r2SCAN gives tetragonal Al5RhZr in P4/mmm an a-axis lattice constant of 4.177 Å and a cell parameter along the c axis of 6.757 Å. r2SCAN+rVV10 predicts that the (100) surface of tetragonal PdFeP in P4/nmm (film thickness 5.4 Å) has a workfunction of 4.9 eV. PBEsol gives a neutral Ba vacancy in BaCuN in P42/mmc (24-atom cell) a near-Fermi-level density of states (DOS, window half-width ≈ 0.4 eV) of 0.448 states/eV per atom. r2SCAN gives the (10-10) surface of hexagonal RhCrAs in P-62m (film thickness 11.1 Å) (remark: not the ground state) a total magnetic moment per atom of 1.3 Bohr magnetons per atom. r2SCAN predicts that the (001) surface of Sc4FeBi in C2/c (7.7 Å film) has a workfunction of 3.3 eV. PBEsol+D3(BJ) gives the (100) surface of Al2BAs3 in Imm2 (11.2 Å film) an ionization energy of 5.2 eV. PBEsol gives the (010) surface of monoclinic ordered Bi2S2.5Se0.5 in C2/m (film thickness 4.0 Å) a surface formation energy of 0.2 J m⁻². HSE06 gives Li replacing Ag (site 2 of 3) in tetragonal Ag3MgCa4 in P4/mmm (1 out of 12) an energy of substitution of 0.4 eV. r2SCAN gives a neutral Pt-on-Co antisite (next to 2 Co, 8 Cu and 2 Pt) in orthorhombic Cu5PtCo2 in Cmmm (relative to the pure elements, supercell of 32 atoms) a defect formation energy of -0.7 eV. PBEsol gives the (110) surface of monoclinic Si in P21/m (H-capped slab of thickness 9.7 Å) an electron affinity χ of 3.7 eV. HLE17 gives the (100) surface of tetragonal Cu2HfSi2 in I4/mmm (film thickness 7.4 Å) a workfunction of 5.2 eV. r2SCAN predicts that a 2D slab of monoclinic Pt2SnTiSe8 in Cm (1-layer) has a calculated lowest direct bandgap of 0.724 eV. rev-vdW-DF2 predicts that hexagonal Sn2RhHf6 in P-62m has a near-Fermi-level density of states (DOS, window half-width ≈ 0.4 eV) of 0.839 states/eV per atom. v2-sregTM predicts that Bi substituting for Sn in SnSbAs2 in R3m (14.3% Bi) has a near-Fermi-level density of states (DOS, window half-width ≈ 0.4 eV) of 0.390 states/eV per atom. PET-OMat-S (machine-learned potential) predicts that tetragonal Bi4Hf5 in I4/m has an average volume per atom of 26 Å3/atom. HSE06 predicts that a neutral Co vacancy (next to 12 Co) in IrCo7 in Fm-3m (32-atom cell) has a near-Fermi-level density of states (DOS, window half-width ≈ 0.4 eV) of 0.243 states/eV per atom, a spin polarization near the Fermi level of -29.96 % and a maximum spin magnetic moment on a single atom of 2.169 μ_B.